Computed values

* LaScO3 (P21/m): DFT (PBEsol) bulk modulus 103 GPa
* TiTaAl (P63/mmc): PET-OMat-S (machine-learned potential) bulk modulus 140 GPa
* MoWNi8 (P2/m): PET-OMat-S (machine-learned potential) bulk modulus 204 GPa
* MgCd3Cu6Ga2 (P3m1): SevenNet-l3i5 (machine-learned potential) bulk modulus 103 GPa
* Cr4Fe5 (I4/mmm): MEAM (force field) bulk modulus 181 GPa
* PbTe3 (P4/nmm): DFT (PBEsol) bulk modulus 50 GPa
* Zr3TaPt2Ge4 (Cm): DFT (r2SCAN) bulk modulus 165 GPa
* PbN3Br (P21/m): DFT (PBEsol) bulk modulus 45 GPa
* PoSbBr (P3m1): PET-MAD-S 1.6+D3(BJ) (machine-learned potential) bulk modulus 29 GPa
* Y3Sc2AlN6 (Cm): SevenNet-0 (machine-learned potential) bulk modulus 161 GPa
* ordered Cd0.25Hg0.25Zn0.5Te (P-4m2): DFT (PBEsol) bulk modulus 46 GPa
* InGa5PAs5 (P1): SevenNet-0 (machine-learned potential) bulk modulus 58 GPa
* NbTeSeI2 (C2/m): MACE-MPA-0+D3(BJ) (machine-learned potential) bulk modulus 30 GPa
* Li4CuCl5 (R3m): DFT (PBEsol) bulk modulus 31 GPa
* Fe3Ni5 (Cmmm): MEAM (force field) bulk modulus 180 GPa
* CsTiTe2 (C2/c): hybrid DFT (HSE06) bulk modulus 11 GPa
* ordered Ta0.75Nb0.25Ni (I4mm): DFT (PBEsol) bulk modulus 226 GPa
* Au2CuGa2 (Fmm2): DFT (PBEsol) (remark: doubtful: it relaxed to a cell whose proportions differ from the given one's by over 8%) bulk modulus 123 GPa
* TaRhNiCu (I-4m2): DFT (PBEsol) bulk modulus 242 GPa
* TiNb3C2P2 (P3m1): MACE-MPA-0 (machine-learned potential) bulk modulus 231 GPa
* RbLuO2 (P63/mmc): DFT (PBEsol) bulk modulus 92 GPa
* V3Sn5Ge (C2): DFT (PBEsol) bulk modulus 112 GPa
* MoW3Cr9 (R3m): PET-OMat-S (machine-learned potential) bulk modulus 240 GPa
* AgCuIn2Te4 (I-42m): DFT (PBEsol) bulk modulus 48 GPa